intact Si–O bond near the amorphous SiO2/amorphous InGaZnO4 interface, 0.4 Å into the amorphous InGaZnO4 from interface 1, total charge 0, reaction: among the atoms of Si-O + a free H atom, a step that breaks In-O, In-O and Zn-O and forms In-O, Zn-O, Zn-O and O-H by HISS (remark: one path at one site in one model; a more direct path may be much lower; not checked against measurements) => energy of the transition state relative to the neutral site alone and a free H atom 0.80 eV